{"formula": "calcium disilicide", "sg": "R-3m", "case": "0.2 at% Ca above stoichiometry", "xc": "r2SCAN + transition-state theory with r2SCAN vibrations", "remark": "this method missed its lab check on diffusion in compounds; a lower path may exist", "Arrhenius activation energy at 300 °C of the net-transport (not tracer) diffusivity of whole formula units (in the basal plane) [eV]": 2.64, "log10 of the net-transport (not tracer) diffusivity of whole formula units in cm²/s at 100 °C (in the basal plane)": -39.2, "log10 of the net-transport (not tracer) diffusivity of whole formula units in cm²/s at 300 °C (in the basal plane)": -26.6, "log10 of the net-transport (not tracer) diffusivity of whole formula units in cm²/s at 400 °C (in the basal plane)": -23.0, "prefactor of the net-transport (not tracer) diffusivity of whole formula units (in the basal plane) [cm²/s]": 0.0004, "activation volume of the net-transport (not tracer) diffusivity of whole formula units (in the basal plane) [atomic volumes]": -0.03}
{"formula": "titanium monosilicide", "sg": "Pnma", "case": "0.2 at% Si above stoichiometry", "xc": "r2SCAN + transition-state theory with r2SCAN vibrations", "remark": "this method missed its lab check on diffusion in compounds; leaves out a mechanism that could be faster; a lower path may exist", "Arrhenius activation energy at 300 °C of the net-transport (not tracer) diffusivity of whole formula units (along a) [eV]": 3.51, "log10 of the net-transport (not tracer) diffusivity of whole formula units in cm²/s at 100 °C (along a)": -51.0, "log10 of the net-transport (not tracer) diffusivity of whole formula units in cm²/s at 300 °C (along a)": -34.5, "log10 of the net-transport (not tracer) diffusivity of whole formula units in cm²/s at 400 °C (along a)": -29.9, "prefactor of the net-transport (not tracer) diffusivity of whole formula units (along a) [cm²/s]": 0.0002, "activation volume of the net-transport (not tracer) diffusivity of whole formula units (along a) [atomic volumes]": 1.37}
{"formula": "nickel monosilicide", "sg": "Pnma", "case": "0.2 at% Ni above stoichiometry", "xc": "PBEsol + transition-state theory with r2SCAN vibrations", "remark": "the same calculation in r2SCAN missed its lab check on diffusion in compounds; a lower path may exist", "Arrhenius activation energy at 300 °C of the net-transport (not tracer) diffusivity of whole formula units (along b) [eV]": 1.56, "log10 of the net-transport (not tracer) diffusivity of whole formula units in cm²/s at 100 °C (along b)": -26.9, "log10 of the net-transport (not tracer) diffusivity of whole formula units in cm²/s at 300 °C (along b)": -19.3, "log10 of the net-transport (not tracer) diffusivity of whole formula units in cm²/s at 400 °C (along b)": -17.2}
{"formula": "Al3Ru2", "sg": "I4/mmm", "case": "0.2 at% Ru above stoichiometry", "xc": "r2SCAN + transition-state theory with r2SCAN vibrations", "remark": "this method missed its lab check on diffusion in compounds; a lower path may exist; uses lower magnetic states in which it wasn't relaxed", "Arrhenius activation energy at 300 °C of the net-transport (not tracer) diffusivity of whole formula units (along c) [eV]": 3.76, "log10 of the net-transport (not tracer) diffusivity of whole formula units in cm²/s at 100 °C (along c)": -52.3, "log10 of the net-transport (not tracer) diffusivity of whole formula units in cm²/s at 300 °C (along c)": -34.5, "log10 of the net-transport (not tracer) diffusivity of whole formula units in cm²/s at 400 °C (along c)": -29.6, "prefactor of the net-transport (not tracer) diffusivity of whole formula units (along c) [cm²/s]": 0.03, "activation volume of the net-transport (not tracer) diffusivity of whole formula units (along c) [atomic volumes]": 0.99}
{"formula": "AlCu", "sg": "C2/m", "case": "Cu-rich by 0.2 at.%, β = 125°", "xc": "RPBE + transition-state theory with r2SCAN vibrations", "remark": "the same calculation in r2SCAN missed its lab check on diffusion in compounds; leaves out a mechanism that could be faster; a lower path may exist", "Arrhenius activation energy at 300 °C of the net-transport (not tracer) diffusivity of whole formula units (along b) [eV]": 1.53, "log10 of the net-transport (not tracer) diffusivity of whole formula units in cm²/s at 100 °C (along b)": -21.6, "log10 of the net-transport (not tracer) diffusivity of whole formula units in cm²/s at 300 °C (along b)": -14.5, "log10 of the net-transport (not tracer) diffusivity of whole formula units in cm²/s at 400 °C (along b)": -12.5}
{"formula": "Ru2Si", "sg": "Pnma", "case": "0.2 at% Ru above stoichiometry", "xc": "PBEsol + transition-state theory with r2SCAN vibrations", "remark": "the same calculation in r2SCAN missed its lab check on diffusion in compounds; a lower path may exist", "Arrhenius activation energy at 300 °C of the net-transport (not tracer) diffusivity of whole formula units (along b) [eV]": 3.69, "log10 of the net-transport (not tracer) diffusivity of whole formula units in cm²/s at 100 °C (along b)": -50.9, "log10 of the net-transport (not tracer) diffusivity of whole formula units in cm²/s at 300 °C (along b)": -33.5, "log10 of the net-transport (not tracer) diffusivity of whole formula units in cm²/s at 400 °C (along b)": -28.7}
{"formula": "titanium disilicide", "sg": "Cmcm", "case": "0.2 at% Si above stoichiometry", "xc": "PBEsol + transition-state theory with r2SCAN vibrations", "remark": "the same calculation in r2SCAN missed its lab check on diffusion in compounds; leaves out a mechanism that could be faster; a lower path may exist", "Arrhenius activation energy at 300 °C of the net-transport (not tracer) diffusivity of whole formula units (along b) [eV]": 4.75, "log10 of the net-transport (not tracer) diffusivity of whole formula units in cm²/s at 100 °C (along b)": -62.8, "log10 of the net-transport (not tracer) diffusivity of whole formula units in cm²/s at 300 °C (along b)": -40.4, "log10 of the net-transport (not tracer) diffusivity of whole formula units in cm²/s at 400 °C (along b)": -34.2}